Calculated properties

Task: estimate the rev-vdW-DF2 result for H* on Rh(111) with 6.0 pre-adsorbed CH₃C* per nm² (1.01 nm² cell).
Answer: shortest bond from adsorbate H to surface Rh 1.85 Å